Relaxed structures from a DFT study of the gas-phase oxidative addition Pt(CH3)2 + GeH4 → PtH(GeH3)(CH3)2

They can include metastable forms and fragments. Learned potentials proposed many of the starting structures.

A free molecule (2 C, 1 Ge, 10 H and 1 Pt atoms, singlet), relaxed in ωB97X-D3(BJ):
14
pbc="F F F"
Pt -0.007 -0.296 -0.653
C 0.536 1.347 0.373
H 0.488 2.224 -0.288
H -0.174 1.477 1.204
H 1.556 1.225 0.765
C -1.523 0.792 -1.49
H -2.1 1.387 -0.763
H -1.125 1.484 -2.253
H -2.221 0.095 -1.994
Ge 0.783 -1.908 1.06
H -0.242 -3.019 0.766
H 2.147 -2.59 1.285
H 0.437 -1.128 2.335
H 1.445 -1.09 -0.348
